Compound & System & Functional & Remark & Result \\
\hline
benzotriazole adsorbed on hydroxylated monoclinic ZrO2(-111), with 4.5 bridging OH per nm² & undissociated, 0.75 molecules/nm² & ωB97M-V//r2SCAN+rVV10 & not checked against measurements; at best metastable, as a reacted form is lower in r2SCAN+rVV10; a bond of the surface opens & adsorption energy (negative if bound) -1.41 eV \\
Al(NEt2)3 adsorbed on hydroxylated α-Al2O3(0001), with 15.3 bridging OH per nm² & undissociated, 0.73 molecules/nm² & r2SCAN+rVV10 & not checked against measurements; counts from the monomer, though the vapour can be largely dimers; a bond of the surface opens & adsorption energy (negative if bound) -1.75 eV \\
SF6/Si(110):H, with each top-layer Si bonded to a single H & undissociated, 0.80 molecules/nm² & rev-vdW-DF2//r2SCAN+rVV10 & not checked against measurements & adsorption energy (negative if bound) -0.15 eV \\
atomic F adsorbed on bare zinc-blende ZnS(110) & coverage of 0.82 × 10¹⁴ cm⁻² & RPBE-D3//r2SCAN+rVV10 & the same calculation in r2SCAN+rVV10 missed its lab check; a bond of the surface opens & adsorption energy (negative if bound) -2.57 eV; adsorption energy referenced to half a gas-phase F2 molecule -1.59 eV \\
O2 adsorbed on Ni(111) & - & rev-vdW-DF2 & this method missed its lab check & adsorption energy E_ads (negative = bound) -1.67 eV; ΔE_form (ref. H2O(g) and H2(g)) 3.18 eV \\
tBuNHNH2 adsorbed on α-cristobalite SiO2(101) with 4.9 single silanols per nm² & undissociated, 0.61 molecules/nm² & RPBE-D3//r2SCAN+rVV10 & the same calculation in r2SCAN+rVV10 missed its lab check & adsorption energy (negative if bound) -0.97 eV \\
adsorbed AlCl3 on Mo(110) & - & RPBE//rev-vdW-DF2 & the same calculation in rev-vdW-DF2 missed its lab check; some starts fell apart, so it may be short-lived & adsorption energy E_ads (negative = bound) -1.31 eV; formation energy with Al(s), HCl(g) and H2(g) as reference states -4.20 eV \\
H2S on the GaN(0001) surface with three Cl atoms per four top-layer Ga & undissociated, 0.95 molecules/nm² & r2SCAN+rVV10 & not checked against measurements; the slab has an unscreened polarization field; a bond of the surface opens & adsorption energy (negative if bound) -0.45 eV \\
HfCl4 on chlorinated monoclinic HfO2(-111) with 2.3 terminal and 6.9 bridging Cl per nm² & undissociated, 0.76 molecules/nm² & ωB97M-V//r2SCAN+rVV10 & not checked against measurements & adsorption energy (negative if bound) -0.63 eV \\
adsorbed BH3 on Ir(111) & - & RPBE//rev-vdW-DF2 & the same calculation in rev-vdW-DF2 missed its lab check & adsorption energy E_ads (negative = bound) -2.15 eV \\
AlCl3 on fluorinated bixbyite Y2O3(111) (9.3 F/nm²) & undissociated, 0.52 molecules/nm² & RPBE-D3//r2SCAN+rVV10 & not checked against measurements; one of several forms of this termination; counts from the monomer, though the vapour can be largely dimers & adsorption energy (negative if bound) -2.54 eV \\
octafluorocyclobutane adsorbed on bare RuAl(110) & undissociated, 1.00 molecules/nm² & r2SCAN+rVV10 & this method missed its lab check & adsorption energy (negative if bound) -0.41 eV \\
AlCl3 precursor or reactant on an unpassivated α-MoO3(010) surface & undissociated, 0.77 molecules/nm² & HSE06-D3//r2SCAN+rVV10 & not checked against measurements; counts from the monomer, though the vapour can be largely dimers & adsorption energy (negative if bound) -1.09 eV \\
adsorbed CHCCHCO on Rh(111) & - & r2SCAN+rVV10//rev-vdW-DF2 & the same calculation in rev-vdW-DF2 missed its lab check; the slab's lower magnetic state isn't used & adsorption energy E_ads (negative = bound) -4.63 eV; E_form (ref. CH4(g), H2O(g), H2(g)) 4.87 eV \\
CH3Br on the mixed nitrogen/titanium-terminated TiN (100) surface & - & RPBE//rev-vdW-DF2 & the same calculation in rev-vdW-DF2 missed its lab check & adsorption energy E_ads (negative = bound) 0.11 eV; E_form (ref. CH4(g), HBr(g), H2(g)) 0.95 eV \\
TiBr4* on TiSi2(131) (C54 phase, Si/Ti termination, cell with a < b < c) & - & RPBE//rev-vdW-DF2 & the same calculation in rev-vdW-DF2 missed its lab check; some starts fell apart, so it may be short-lived & adsorption energy E_ads (negative = bound) -1.71 eV; formation energy with Ti(s), HBr(g) and H2(g) as reference states -6.47 eV \\
CH3CH(OH)CH2NCH2 adsorbed on Ni-terminated δ-Ni2Si(100) (axes b < a < c) & - & rev-vdW-DF2 & this method missed its lab check & adsorption energy E_ads (negative = bound) -1.89 eV; formation energy referenced to gas-phase CH4, NH3, H2O and H2 3.11 eV \\
SiCl4/Ge(110):H, with each top-layer Ge bonded to a single H & undissociated, 0.74 molecules/nm² & rev-vdW-DF2//r2SCAN+rVV10 & not checked against measurements & adsorption energy (negative if bound) -0.28 eV \\
C2H4 adsorbed on Si-terminated TiSi(210) (axes b < c < a) & - & RPBE//rev-vdW-DF2 & the same calculation in rev-vdW-DF2 missed its lab check & adsorption energy E_ads (negative = bound) 0.00 eV; ΔE_form (ref. CH4(g) and H2(g)) 2.42 eV \\
ZrCp(NMe2)3 adsorbed on amorphous InGaZnO4 with 6.9 OH per nm² & undissociated, 0.86 molecules/nm² & HSE06-D3//r2SCAN+rVV10 & not checked against measurements; one small patch, and a learned potential made the glass; the surface is metastable, as it has a lower form; at best metastable, as a reacted form is lower in r2SCAN+rVV10 & adsorption energy (negative if bound) -1.42 eV \\
(3-aminopropyl)triethoxysilane adsorbed on Ru(0001), with a quarter layer of O in hcp hollows (2×2) & undissociated, 0.57 molecules/nm² & vdW-DF2 & not checked against measurements & adsorption energy (negative if bound) -1.89 eV \\
SF4 on unpassivated, bare W(110) & undissociated, 0.88 molecules/nm² & r2SCAN+rVV10 & this method missed its lab check; at best metastable, as a reacted form is lower in r2SCAN+rVV10 & adsorption energy (negative if bound) -0.41 eV \\
Si2H6 adsorbed on Ni/Si-terminated NiSi(111) & - & RPBE//rev-vdW-DF2 & the same calculation in rev-vdW-DF2 missed its lab check; some starts fell apart, so it may be short-lived & adsorption energy E_ads (negative = bound) 0.38 eV; ΔE_form (ref. SiH4(g) and H2(g)) 0.50 eV \\
clean MgO(100) with adsorbed HCOOH & undissociated, 0.71 molecules/nm² & HSE06-D3//r2SCAN+rVV10 & at best metastable, as a reacted form is lower in r2SCAN+rVV10 & adsorption energy (negative if bound) -0.67 eV \\
SiCl3CH2CHCH2* on Si-terminated NiSi2(111) & - & optB88-vdW//rev-vdW-DF2 & the same calculation in rev-vdW-DF2 missed its lab check & adsorption energy E_ads (negative = bound) -1.26 eV; formation energy referenced to gas-phase CH4, SiH4, HCl and H2 -0.95 eV \\
GaMe3 adsorbed on fluorinated anatase TiO2(101), with 5.2 terminal F and 5.2 bridging F per nm² & undissociated, 0.86 molecules/nm² & r2SCAN+rVV10 & not checked against measurements; the gap nearly closes, so it's sensitive to the cell and method & adsorption energy (negative if bound) -0.50 eV \\
CO adsorbed on the hydroxylated (110) surface of rutile SnO2 carrying 4.7 terminal and 4.7 bridging OH per nm² & undissociated, 0.78 molecules/nm² & HSE06-D3//r2SCAN+rVV10 & not checked against measurements; depends on the slab's thickness & adsorption energy (negative if bound) -0.23 eV \\
HCN adsorbed on Si-terminated ZrSi2(021) (axes c < a < b) & - & rev-vdW-DF2 & this method missed its lab check & adsorption energy E_ads (negative = bound) -1.81 eV; E_form (ref. CH4(g), NH3(g), H2(g)) 1.40 eV \\
CH3CH2CH3(ads) on PtSi(011) (b < a < c setting) with outermost Si layer & - & r2SCAN+rVV10//rev-vdW-DF2 & the same calculation in rev-vdW-DF2 missed its lab check & adsorption energy E_ads (negative = bound) -0.35 eV; ΔE_form (ref. CH4(g) and H2(g)) 1.16 eV \\
O2 adsorbed at the bare (0001) face of β-Si3N4 & undissociated, 0.67 molecules/nm² & rev-vdW-DF2//r2SCAN+rVV10 & not checked against measurements; the surface is metastable, as it has a lower form; at best metastable, as a reacted form is lower in r2SCAN+rVV10 & adsorption energy (negative if bound) -1.41 eV \\
Si2Cl6 on Si-terminated tetragonal MoSi2(112) with 9.7 preadsorbed O atoms per nm² & cell cross-section 1.24 nm^2 & r2SCAN+rVV10//rev-vdW-DF2 & the same calculation in rev-vdW-DF2 missed its lab check on clean surfaces; the surface itself rearranges; the layer rearranges into a lower form than its reference; the search may have missed a lower arrangement of the layer; may include a further rebuilding of the surface & adsorption energy E_ads (negative = bound) -0.71 eV; ΔE_ads relative to the clean surface (positive = weaker adsorption) -0.12 eV \\
NO adsorbed on H-terminated 4H-SiC(0001), with one H on each top Si atom & undissociated, 1.02 molecules/nm² & r2SCAN+rVV10 & not checked against measurements; at best metastable, as a reacted form is lower in r2SCAN+rVV10 & adsorption energy (negative if bound) -0.09 eV \\